First-principles data

| crystal | symmetry | theory | result |
|---|---|---|---|
| C<sub>6</sub>H<sub>7</sub>ClO<sub>3</sub> | Pnma | r2SCAN+rVV10 | electron density-of-states effective mass 7.9 mₑ; conduction band effective density of states N<sub>c</sub> at 300 K 5.6e+20 cm^-3; ΔE to next CB 0.00 eV; hole effective mass m<sub>p</sub>* 11 mₑ; m<sub>dh</sub>* 13 mₑ; hole effective density of states (Nv) at 300 K 1.1e+21 cm^-3 |
| Cs2NaCmI6 | Fm-3m | r2SCAN+rVV10 | electron density-of-states effective mass 17 mₑ; conduction band effective density of states N<sub>c</sub> at 300 K 1.7e+21 cm^-3; gap to the next-higher conduction band in the same spin channel 0.09 eV; absolute energy difference between the majority- and minority-spin conduction band edges 0.72 eV; hole effective mass m<sub>p</sub>* 1.4 mₑ; m<sub>dh</sub>* 5.3 mₑ |
| ScIn<sub>2</sub>CrO<sub>6</sub> | R3 | r2SCAN+U | electron density-of-states effective mass 0.40 mₑ; conduction band effective density of states N<sub>c</sub> at 300 K 6.4e+18 cm^-3; gap to the next-higher conduction band in the same spin channel 0.97 eV; hole effective mass m<sub>p</sub>* 4.3 mₑ; m<sub>dh</sub>* 5.8 mₑ; hole effective density of states (Nv) at 300 K 3.5e+20 cm^-3 |
| Cs<sub>2</sub>ZrP<sub>2</sub> | Ibam | r2SCAN+rVV10 | electron density-of-states effective mass 0.82 mₑ; conduction band effective density of states N<sub>c</sub> at 300 K 1.9e+19 cm^-3; ΔE to next CB 0.04 eV; hole effective mass m<sub>p</sub>* 0.47 mₑ; m<sub>dh</sub>* 0.71 mₑ; hole effective density of states (Nv) at 300 K 1.5e+19 cm^-3 |